DFT results

Be1 Na6 O4 (P63mc)
functional: r2SCAN meta-GGA
hydrostatic piezoelectric coefficient dh: 0.5 pC/N
minimum principal converse piezoelectric coefficient d with the field along the polar axis: -2.3 pC/N
maximum shear-mode piezoelectric charge coefficient: 6.5 pC/N
maximum thickness-shear mode (TSM) coupling k²: 3.0 %

Al1 Mg1 P3 Si1 (Cm)
functional: r2SCAN meta-GGA
shear modulus: 41 GPa
modulus of elasticity in tension: 106 GPa

CsBa2GeO4F (I4/mcm)
functional: HSE06 hybrid DFT
computed band gap: 5.72 eV

gamma-CuI (F-43m), (331) facet
functional: r2SCAN meta-GGA
surface energy γ: 0.19 J/m²

Hf1 Nb3 Zn1 (P4mm)
functional: r2SCAN meta-GGA
ρ_calc: 9.66 g/cm³
formation energy ΔEcp relative to the most competing phases: 18 meV per atom
cohesion energy: 5.51 eV/atom
DOS(EF): 0.93 per eV per atom

Fe2 Ru1 Te6 (P-31m)
functional: DFT (PBEsol)
ρ_calc: 8.50 g/cm³
formation energy ΔEcp relative to the most competing phases: 41 meV per atom

In7 Ni4 O16 Sn1 (P2/m), double counting: following, bands: r2scan, kelvin: 600, wavelength: 5000
functional: r²SCAN+DMFT at 600 K with no U on the anions, paramagnetic
lowest plasmon energy ħω_p from DMFT (highest-conductivity or averaged polarization): 1.16 eV

Ag1 Ba4 Ge1 Hg1 Sb1 (R3m), (01-12) facet
functional: r2SCAN meta-GGA
surface energy γ: 0.46 J/m²